{"formula": "wurtzite OZn", "case": "nitrogen atom occupying an oxygen lattice site neighboring lithium in an interstitial position, charge +1, spin 1/2, about Cs symmetry, nucleus: Zn with 3 O at 1.97 to 2.00 Å and 1 N at 1.98 Å, 1.98 Å from the atom with the most spin", "xc": "PBEsol on HSE06 geometries", "remark": "the isotropic part lacks core polarization", "isotropic part of the zinc-67 hyperfine coupling [MHz]": -4.33, "axial hyperfine parameter b(⁶⁷Zn) (where A∥ = a + 2b) [MHz]": 5.17}